First-principles data

monoclinic Hg2MgTe3 (Cc, no. 9), Sb dopant on a Te site (Sb_Te) (site 1 of 3), 1/18 substitution by r2SCAN meta-GGA => energy of substitution 1.43 eV
CaCO3-IIIb (P-1, no. 2), (010) surface, slab thickness = 12.1 Å by HISS (remark: doubtful: it includes the strain energy of another functional's geometry) => specific surface energy 0.46 J/m² [experiment: CaCO3 (R-3c): surface energy = 0.23 J/m² (single crystal, solid-vapour)]
InAlSe2 (P-1), (110) surface, 14.1 Å film by DFT (PBEsol) => electron affinity 4.01 eV
monoclinic Rb4TeSSe4 (Cm, no. 8) by DFT (PBEsol) => effective mass of electrons 0.51 m0